Calculated properties

DFT (PBEsol) gives nickel selenite in Pnma (under biaxial strain of -3% in the (001) plane) (remark: not the ground state) a calculated energy gap of 0.52 eV. rev-vdW-DF2 predicts that ZrHf2SeS5 in Cm has a calculated energy gap of 0.74 eV.